compound  space group  case  functional  remark  result
wurtzite GaN  P63mc  B on Ga's site, charge +1, C3v symmetry  r2SCAN  -  mean B–N distance (defect B to 3 N neighbours) 1.533 Å; total spin magnetic moment 1 Bohr magnetons
ZnO:In with compensating cation vacancies, layered hexagonal with the layers fixed flat, cation-site fractions 8.33% In and 4.17% vacant  -  zero external stress, random alloy modelled by one Zn$_{42}$In$_{4}$O$_{48}$ SQS  r²SCAN+rVV10  -  effective number of nearest neighbors of Zn 4.3; mean bond length around Zn 2.019 Å; effective number of nearest neighbors of In 4.8; mean bond length around In 2.100 Å; effective number of nearest neighbors of O 4.2; mean bond length around O 2.027 Å
one Mo atom on free-standing pristine monolayer 1T-PtS2  -  -  HSE06+rVV10 on r²SCAN+rVV10 geometries  the same calculation in r2SCAN+rVV10 missed its lab check; at its deepest site the atom has taken the place of one Pt, which it pushed off  E$_{b}$ at the lowest-energy site, relative to the free atom (positive = bound) 3.81 eV
Ru(0001) with 0.25 ML of O in hcp hollows, (2×2)  -  band of the antisymmetric deformation of CH3 bonded to three Ru (the higher in wavenumber of 2 such; one mode per cell) at the reacting site after the step AlMe3 → AlMe2* + Me*, 1.0 nm² surface cell  rev-vdW-DF2  not checked against measurements; the product may have lower forms  IR band intensity per simulation cell (electric field along the surface normal) 0.2 km/mol
F-terminated α-Al$_{2}$O$_{3}$(0001) (10.2 F/nm²)  -  top Al atom (originally bonded to 3 F and 3 O) carrying 3 CH3 (the surface has 3 F fewer), rebuilt surface structure, A$_{cell}$ = 1.37 nm²  r²SCAN+rVV10  a state may be metastable; the surface has many rebuilt forms, and lower ones may exist  outward displacement of the Al atom 0.69 Å
a-In-Ga-O (cation ratio In:Ga = 3:1)  -  O atom (bonded to 3 In and 1 Ga; 3.49 Å from the defect) at interstitial H (charge +1; as a hydroxyl; nearest metals In at 2.5 Å, In at 2.7 Å, In at 2.9 Å, In at 3.2 Å and In at 3.3 Å)  r2SCAN  such values missed their lab check; a learned potential made the glass  electric quadrupole coupling constant C_Q of the O-17 nucleus 1.96 MHz; asymmetry parameter of the nuclear quadrupole interaction 0.56
clean InAs(001)-(2×4)β2  -  reaction H2S(g) → SH* + H* (dissociative adsorption; SH goes to the In atom and H to the As atom) at a threefold atom at the trench's edge and the dimer atom that it bears (bare In and bare As), 2.96 nm² supercell  HSE06-D3(BJ)//r²SCAN+rVV10  r2SCAN+rVV10 missed its lab check on barriers  activation energy with respect to the adsorbed reactant 0.75 eV; TS energy vs. separated reactants 0.00 eV; backward reaction barrier 1.02 eV
bare Ge(100), with buckled dimers (p(2×2))  -  reaction MeOH → OMe* + H* (dissociative adsorption), 1.28 nm² supercell  HSE06-D3(BJ)//r²SCAN+rVV10  r2SCAN+rVV10 missed its lab check on barriers  activation energy with respect to the adsorbed reactant 1.02 eV; TS energy vs. separated reactants 0.21 eV; backward reaction barrier 1.31 eV
dissociation of adsorbed CoH(PF$_{3}$)$_{4}$ into adsorbed Co(PF$_{3}$)$_{4}$ and H on N(CH$_{3}$)$_{2}$-precovered Co/Si-terminated CoSi(100) (2.6 N(CH$_{3}$)$_{2}$/nm²)  -  supercell area of 1.56 nm²  harmonic transition-state theory on rev-vdW-DF2  this method missed its lab check on clean surfaces' barriers; may be too fast, as any rise to the separated fragments isn't counted  base-10 logarithm of the reaction probability per incident gas molecule at 300 °C, if not blocked by the layer -3.3
(001) surface of anatase TiO$_{2}$, initially clean, following adsorption of 10.9 HF nm⁻²  -  removal of one surface atom as TiF4(g), 1.28 nm² supercell  RPBE//r²SCAN+rVV10  not checked against measurements; a rebuilt layer, which a real surface needn't reach; an upper bound; the starting surface has a lower form  lowest removal energy found among the sites, with any ligands supplied by the surface 0.97 eV
PtS$_{2}$(1L)/Ga$_{2}$Te$_{3}$(1L) stack (polar Ga$_{2}$Te$_{3}$, α-In$_{2}$Se$_{3}$ prototype)  -  2×2 on √3×√3 R30°, polar layer lattice-matched by strain and polarized toward PtS$_{2}$, contact on its tetrahedral side  HSE06 on r²SCAN+rVV10 geometries  not checked against measurements  conduction band offset of PtS$_{2}$ relative to the polar layer -0.367 eV; E$_{CBM}$(PtS$_{2}$) − E$_{vac}$(below the polar layer) -5.136 eV
amorphous InGaZnO_x (In/Ga/Zn molar ratio 1/2/1)  -  O atom (bonded to 2 In and 2 Zn at 2.00 to 2.26 Å), non-defective cell, melt-quench realization 7  r2SCAN  such values missed their lab check; a learned potential made the glass  electric quadrupole coupling constant C_Q of the O-17 nucleus -2.50 MHz; asymmetry parameter of the nuclear quadrupole interaction 0.39
aluminum nitride (AlN)  -  substitutional Be impurity at the Al site paired with a substitutional Ge impurity at the Al site, charge -1, spin 1/2, about Cs symmetry, nucleus: N with 3 Al at 1.86 to 1.89 Å and 1 Ge at 2.00 Å, 2.0 Å from the atom with the most spin, mean of 2 alike  PBEsol on HSE06 geometries  this charge is never the stable one  ¹⁴N isotropic hyperfine coupling constant 73.1 MHz; ¹⁴N anisotropic hyperfine constant b (A∥ = a + 2b) 5.10 MHz; e²Qq/h (¹⁴N) 1.48 MHz; local spin population from Voronoi analysis 0.127 electrons
bare Ir(111)  -  Nb atom (bonded to 5 Cl, and to 3 Ir of the surface) of intact adsorbed NbCl5, coverage 0.98 per nm²  RPBE ΔSCF on r²SCAN+rVV10 geometries  not checked against measurements; less sure for a transition metal in a compound  Nb 3d5/2 BE shift from Nb with 5 bonded Cl neighbors in NbCl$_{5}$ vapor (WF of the adsorbate-free surface added) -4.23 eV
tetragonal ZrO$_{2}$:Ga,V (P42/nmc, 6.25% Ga and 6.25% V relative to all cations)  -  zero external stress, random alloy modelled by one Zr$_{28}$Ga$_{2}$V$_{2}$O$_{64}$ SQS  r2SCAN  the same calculation in r2SCAN+rVV10 missed its lab check; the tetragonal cell is distorted, and is tetragonal only on average  relative energy (monoclinic phase = 0) 7.3 meV per formula unit
zinc-blende GaP  F-43m  interstitial H, charge +1, C3v symmetry, atom: the defect's H, with 1 P and 1 Ga as neighbours  r2SCAN  -  P–H–Ga bond angle 179 deg
a-Ga-Zn-O (cation ratio Ga:Zn = 1:2)  -  Zn atom (bonded to 4 O; 3.25 Å from the defect) at an O vacancy (charge +2; the missing O was bonded to 1 Ga and 2 Zn; nearest metals Zn at 2.4 Å, Ga at 2.4 Å, Zn at 3.0 Å, Zn at 3.2 Å and Zn at 3.5 Å)  r2SCAN  such values missed their lab check; a learned potential made the glass  nuclear quadrupole coupling constant C_Q of ⁶⁷Zn 17.2 MHz; asymmetry parameter of the nuclear quadrupole interaction 0.52
gas-phase CH$_{4}$ activation by Pt(CH$_{3}$)$_{2}$(CO) through oxidative addition to yield PtH(CH$_{3}$)$_{3}$(CO)  -  -  PW6B95-D3(BJ)//ωB97X-D3(BJ)  the same calculation in ωB97M-V missed its lab check on transition metals' reaction enthalpies; a species has a lower, rearranged form  molar reaction enthalpy Δ$_{r}$H at T = 298 K 137.2 kJ mol⁻¹
monoclinic hafnium dioxide  -  substitutional Sc impurity at the Hf site paired with a substitutional Y impurity at the Hf site, charge -1, spin 1/2, about C1 symmetry, nucleus: O with 3 Hf at 2.04 to 2.18 Å, 2.7 Å from the atom with the most spin  HSE06  this charge is never the stable one; the sign means little, as η is near 1  ¹⁷O quadrupole coupling constant -1.50 MHz; nuclear quadrupole coupling asymmetry η 0.95
layered hexagonal phase of ZnO with a cadmium cation fraction of 8.33%, constrained to stay flat  -  ε$_{xx}$ = ε$_{yy}$ = +3% referred to the wurtzite phase's (0001) plane, one SQS realization, Zn$_{44}$Cd$_{4}$O$_{48}$  r²SCAN+rVV10  not checked against measurements  unit-cell dimension a 3.354 Å; c-axis lattice parameter 4.651 Å
Ti2AlN  P63/mmc  C trapped at a vacancy of Ti, C next to 3 Al and 3 Ti, including the vacancy's formation, C taken from diamond, removed Ti referred to the pure element  RPBE on rescaled r²SCAN geometries  not checked against measurements; a site further from the vacancy may bind it more  dissolution energy neglecting zero-point vibrations 4.36 eV
adsorbate-free Ta(110)  -  reaction Ti(NMe2)3* → Ti(NMe2)2* + NMe2* (further dissociation; following Ti(NMe2)4 → Ti(NMe2)3* + NMe2*; the grafted Ti is bonded to three Ta of the surface), 1.23 nm² supercell  r²SCAN+rVV10  a structure isn't fully relaxed; the starting surface has a lower form  E$_{ZPE}$(TS) − E$_{ZPE}$(initial state) -0.07 eV; zero-point vibrational contribution to the energy of reaction -0.06 eV
a shorted capacitor of tetragonal (P4mm) BaTiO3 (001) between VN(001) electrodes  -  16 cation planes thick, ending in TiO2 below and BaO above, rock-salt VN strained to fit the film, abrupt single-domain model, polarized toward the top interface, planes counted from the interface that the polarization points away from  r²SCAN+rVV10  not checked against measurements  polar cation–anion offset (out of plane, cation plane no. 13) 0.14 Å; polar cation–anion offset (out of plane, cation plane no. 14) 0.12 Å; polar cation–anion offset (out of plane, cation plane no. 15) 0.13 Å; polar cation–anion offset (out of plane, cation plane no. 16) 0.13 Å
aluminum (Al)  Fm-3m, cubic  random distribution of Zr on the Al sublattice, 5.8 for every 100 atomic sites of the perfect crystal  PBEsol  -  g(E$_{F}$), electronic density of states per atom at the Fermi level 0.43 states/(eV atom)